Calculated properties

## Mg2Pt(100) surface (I4/mcm, tetragonal), Pt termination above Mg
DFT-r2SCAN results
work function: 4.5 eV

## HgCd3Te4(110) surface (I-42m, tetragonal), Cd2Te2 termination above HgCdTe2, from the bulk band edges
DFT-HSE06 results
ionization potential: 5.6 eV